Calculated properties

Compound & System & Method & Remark & Result \\
\hline
SiHN(C(CH3)(NCH3))(CH3)* → SiN(C(CH3)(NCH3))(CH3)* + H* on the Rh(111) surface & - & r2SCAN+rVV10//rev-vdW-DF2 & the same calculation in rev-vdW-DF2 missed its lab check; no saddle, as the path falls straight to the products; the slab's lower magnetic state isn't used & barrier along the proposed path, relative to the adsorbed reactant 0.01 eV \\
α-cristobalite SiO2 (101) with silanol number αOH = 4.9 nm⁻² (single silanols) & Cl atom (in ClH2OSi; bonded to Si) of the adsorbed product of the step O-SiHCl2* + H2O → O-SiHCl(OH)* + HCl (earlier: SiHCl3 binds at O-H and loses Cl as HCl), coverage 0.61 per nm² & PBEsol ΔSCF on r2SCAN+rVV10 geometries & not checked against measurements; the product may have lower forms & Cl 2p3/2 BE shift (reference: Cl attached to Si in SiHCl3 vapor) -0.84 eV \\
regular Ge-Ge bonding site near the interface of Ge(001) with GeO2 & 1.1 Å into the Ge from interface 1, total charge 0, reaction: among the atoms of Ge-Ge + NH3, a step that breaks Ge-Ge, Ge-Ge, Ge-N and N-H and forms Ge-H, Ge-N and Ge-H & r2SCAN + transition-state theory with a kT/h prefactor & one path at one site in one model; a more direct path may be much lower; not checked against measurements & lg(kf/s⁻¹), ZPE-corrected, at 125 °C -24.0; lg(kf/s⁻¹), ZPE-corrected, at 400 °C -8.7; log10 of the reverse-reaction rate per second with zero-point vibrational energy correction, 125 °C 6.8; log10 of the reverse-reaction rate per second with zero-point vibrational energy correction, 400 °C 9.5 \\
ligand-exchange channel of the gas-phase HfCl4 + SiH3N(CH3)2 reaction leading to Hf(N(CH3)2)Cl3 + SiH3Cl & - & transition-state theory with Eckart tunneling on ωB97M-V//ωB97X-D3(BJ) & not checked against measurements & log10 of the bimolecular rate constant in cm³/(molecule·s) at 100 °C (high-pressure limit) -18.9; log10 of the bimolecular rate constant in cm³/(molecule·s) at 200 °C (high-pressure limit) -18.1; log10 of the bimolecular rate constant in cm³/(molecule·s) at 300 °C (high-pressure limit) -17.6; log10 of the bimolecular rate constant in cm³/(molecule·s) at 400 °C (high-pressure limit) -17.2 \\
anatase TiO2 co-doped with 1 B and 1 Ta on Ti sites per 8 formula units & lowest arrangement found, stress-free, space group P1, the ideal anatase cell's axes a ≤ b & r2SCAN+rVV10 & this method missed its lab check; the cell is polar, so this may be a frozen ferroelectric's response & soft-mode frequency along the a axis 127 cm⁻¹; frequency of the soft mode polarized along b 259 cm⁻¹; soft-mode frequency ωs in the c direction 282 cm⁻¹; proportion of the ionic dielectric response along a arising from the soft phonon 0.14; soft-mode fraction of the ionic dielectric tensor component ε_ion,bb 0.20; relative contribution of the soft mode to the lattice dielectric constant along c 0.16 \\
amorphous In-Ga-Zn oxide (In:Ga:Zn = 2:1:2) & Ga atom (bonded to 4 O; to 5 O without the defect; 3.04 Å from the defect) at interstitial H (charge -1; as H on metal; nearest metals Ga at 1.7 Å, In at 1.9 Å, In at 3.0 Å, Ga at 3.0 Å and In at 3.2 Å) & LAK on r2SCAN geometries & such values missed their lab check; a learned potential made the glass; usually not the lowest form at this charge & C_Q(⁷¹Ga) 32.3 MHz \\
polar orthorhombic (space group No. 29) Hf0.5Zr0.5O2 co-substituted with La (3.12% of cation sites) and Y (3.12% of cation sites) plus compensating O-site vacancies (1.56% of O sites) & stress-free, one quasi-random Hf15Zr15LaYO63 cell, uniform polarization reversal with oxygen crossing the cation planes, through Pbcm & LDA & not checked against measurements & ΔEsw (switching barrier) 140.8 meV per formula unit; ΔE between final and initial polarization states, E_final − E_initial, with dopants kept on their original sites -2.3 meV per formula unit; Psp (half the switching charge along c) 65.7 μC/cm² \\
polar orthorhombic (Pca21) HfO2 with Mg on 3.12% of the cation sites and compensating vacancies on 1.56% of the O sites & (001) film at -3% biaxial strain, one quasi-random Hf31MgO63 cell, uniform polarization reversal through the tetragonal structure & PBEsol & not checked against measurements & ΔEsw (switching barrier) 67.3 meV per formula unit; ΔE between final and initial polarization states, E_final − E_initial, with dopants kept on their original sites 12.4 meV per formula unit; Psp (half the switching charge along c) 59.0 μC/cm² \\
amorphous InGaZnO_x (In/Ga/Zn molar ratio 1/4/1) & O vacancy (charge +1; the missing O was bonded to 1 In, 1 Ga and 1 Zn; nearest metals Ga at 1.7 Å, In at 2.0 Å, Zn at 2.5 Å, Ga at 3.2 Å and Ga at 3.5 Å) & r2SCAN & not checked against measurements; a learned potential made the glass; this form is never the stable one in HSE06 & square root of the second central moment of the full EPR spectrum due to In, Ga and H hyperfine interactions 194.5 mT; rms EPR linewidth ΔB_rms (whole pattern, In, Ga and H hyperfine structure, top-contributing nucleus left out) 30.8 mT; PR_spin (fraction of cell, ≈170 atoms) 0.049 \\
single Mo adatom on Co(0001) with 0.25 ML Mn substituted into the top layer & - & RPBE & the same calculation in r2SCAN+rVV10 missed its lab check on metal adatoms; the added element's arrangement is assumed & energy of adsorption from the free atom (negative for stable adsorption) -4.084 eV \\
wurtzite ZnO with Ca on 41.7% of the cation sites & stress-free, one quasi-random Zn28Ca20O48 cell & r2SCAN+rVV10 & not checked against measurements & kt² 33.9 % \\
AlCl3/Si(100) adsorption system, bare p(2×2) substrate with buckled dimers & coverage 0.85 per nm², intact & RPBE-D3//r2SCAN+rVV10 & the same calculation in r2SCAN+rVV10 missed its lab check & energy of adsorption from half an isolated Al2Cl6 molecule -1.28 eV \\